SrCa3S4 [P4/mmm] / r²SCAN / atomic volume: 24.3 Å3/atom
NaAsS2 [Cc] / TASK / CBM effective mass: 0.63 m_0
L12 CrPd3, -1.5% uniaxial strain along [001] / GGA-PBEsol / atomic volume: 14.2 Å3/atom
Cs2K2Mg4Sb3As [I4mm] / PET-OMat-S+D3(BJ) (machine-learned potential) / atomic volume: 32.2 Å3/atom
MnZn3Se4 [P-43m] / r²SCAN / magnetic moment: 0.62 μ_B/atom
In4PAs2Sb [R3m] / PET-OMat-S (machine-learned potential) (remark: without LO-TO splitting) / maximum zone-center phonon frequency (no LO-TO splitting): 288 1/cm
ZrSn2S2Se4 [P3m1] / M06-SX / calculated energy gap: 1.45 eV
Ti2Sn3S7Se3 [P3m1] / HSE06+D3(BJ) / formation enthalpy: -0.91 eV per atom
BaGaAs [P3m1] / r²SCAN / bulk modulus B: 42 GPa
AlB3N3As [R3m] / r²SCAN / formation enthalpy: -0.51 eV per atom
BaCdSn2Te4 [P2/m] / HSE06 (remark: doubtful: it includes the strain energy of another functional's geometry) / formation enthalpy: -0.65 eV per atom
HfRu2B2 [I4/mmm] / HSE06 / formation enthalpy: -0.54 eV per atom
MnPd2Pb [Fm-3m], -1.2% biaxial strain in the (001) plane / PET-OMat-S (machine-learned potential) / atomic volume: 17.6 Å3/atom
Ti2InSi [P4/mmm] / HSEsol (remark: doubtful) / Fermi velocity averaged over the Fermi surface: 4.867 10⁵ m/s
K4GaBr5 [I4], +3% biaxial strain in the (001) plane, other dimensions held / GGA-PBEsol / strain energy: 7.302 meV atom⁻¹ / ⟨σ∥⟩ (tension positive): 1.042 GPa
Pb3Ge2S2Se3 [R3m] / r²SCAN / atomic volume: 25.9 Å3/atom
HgZn3Se2Te2 [R3m] / PET-OMat-S (machine-learned potential) / softest optical mode frequency at q = 0 (negative if unstable): 21.73 1/cm
InGaPSb [P3m1] / GGA-PBEsol / softest optical mode frequency at q = 0 (negative if unstable): 34.49 1/cm
MgZrO3 [R-3c] / GGA-PBEsol / atomic volume: 12.0 Å3/atom
LiIBr2 [P63/mmc], +2% uniaxial strain along [1-100] / HSE06 / calculated energy gap: 1.78 eV
In2GaN3 [P-3m1] / GFN1-xTB (tight binding) / atomic volume: 13.1 Å3/atom
zinc-blende BeS [F-43m], -0.75% biaxial strain in the (110) plane / DSH / calculated direct gap Eg,dir: 7.384 eV
Mg3Y2Hf [P4/mmm] / GGA-PBEsol / atomic volume: 24.4 Å3/atom
Pb4SnSe3Te2 [R3m] / optB88-vdW / CBM effective mass: 0.15 m_0
MgZnHg4S5Se [Cm] / HSE06 / calculated energy gap: 1.08 eV
ThSi2-type BaGe2 [I41/amd] / r²SCAN / formation enthalpy: -0.58 eV per atom
Zn7S2Se2Te3 [R3m] / r²SCAN / calculated density: 5.198 g/cc / mean nearest-neighbor separation: 2.451 Å / cell length a: 4.095 Å / c: 70.11 Å / average Zn-site bond length (4 nearest neighbors): 2.510 Å
VTaGe4 [C2/m] / r²SCAN / calculated density: 9.432 g/cc / mean nearest-neighbor separation: 2.683 Å / cell length a: 8.974 Å / unit-cell edge length b: 3.320 Å / c: 6.645 Å / lattice parameter β (conventional cell): 111.7 deg
MgHfIr2 [Fm-3m] / GGA-PBEsol / density of states within about 0.2 eV of the Fermi energy: 0.091 states/eV per atom / modulus of rigidity (Hill average): 103.5 GPa / E_Hill: 266.1 GPa / elastic constant C11: 317.9 GPa / elastic constant C12: 150.3 GPa / elastic constant C44: 119.3 GPa
Ga3Al2Bi3Sb2 [C2] / PET-OMat-S (machine-learned potential) / modulus of rigidity (Hill average): 23.97 GPa / E_Hill: 59.84 GPa / maximum zone-centre vibrational frequency of the computational cell: 280.9 1/cm / formation energy referenced to the C2 phases of Ga3Al2Sb5 and Ga3Al2Bi5: 6.790 meV atom⁻¹ / ν_VRH: 0.248 / aggregate compressional wave velocity VP: 3.498 km s⁻¹
YPd [Cmcm] / r2SCAN+SOC / atomic volume: 22.3 Å3/atom
Hg2ZnSeTe2 [I-4m2] / PBEsol+D3 / bulk modulus B: 52 GPa